Calculated properties

hafnium germanate (HfGeO4) (space group P4/nbm, No. 125), yttrium-on-hafnium substitution (YHf), sublattice concentration 1/8 by DFT-PBEsol → substitution energy 1.97 eV
Cu2FeSiS4 (space group Pmn21), In substituting for Si, 1 in 4 by DFT-r2SCAN → substitution energy 0.56 eV
delta-elemental chromium, substitutional copper (CuCr) (12-fold site), sublattice concentration 1/32 by r2SCAN+rVV10 → substitution energy 0.75 eV
SrBi2O6 (space group P-31m, No. 162), copper-on-bismuth substitution (CuBi), sublattice concentration 1/6 by DFT-r2SCAN → substitution energy 3.77 eV
Ni3AgAl4 (space group P4/mmm, No. 123), cobalt-on-nickel substitution (CoNi) (site 1 of 2), sublattice concentration 1/12 by GAM (remark: doubtful: it includes the strain energy of another functional's geometry) → substitution energy 0.43 eV
Mg2Au9Zn (space group P4/mmm, No. 123), gallium-on-gold substitution (GaAu) (site 1 of 4), sublattice concentration 1/18 by DFT-PBEsol (remark: doubtful) → substitution energy -0.06 eV
LaSc2Ni (space group P4/mmm, No. 123), manganese-on-nickel substitution (MnNi), sublattice concentration 1/8 by AM05 (remark: doubtful: it includes the strain energy of another functional's geometry) → substitution energy 1.19 eV
sodium ferrite (NaFeO2) (space group Pc, No. 7), fluorine-on-oxygen substitution (FO) (site 2 of 2), sublattice concentration 1/16 by DFT (LDA) (remark: doubtful: it includes the strain energy of another functional's geometry) → substitution energy 0.15 eV
AgP3O8 (space group C2/m), Cu substituting for Ag, 1 in 4 by DFT-HSE06 → substitution energy -0.03 eV
Ta6VRu (space group I4/mmm), Mo substituting for V, 1 in 4 by DFT-r2SCAN → substitution energy -0.57 eV
Ca2MgPd3Sb4 (space group P-4m2, No. 115), yttrium-on-calcium substitution (YCa), sublattice concentration 1/8 by DFT-HSE06 → substitution energy -0.36 eV
Hf4CuSi (space group P4/mcc), Nb substituting for Hf, 1 in 16 by DFT (LDA) (remark: doubtful: it includes the strain energy of another functional's geometry) → substitution energy 0.11 eV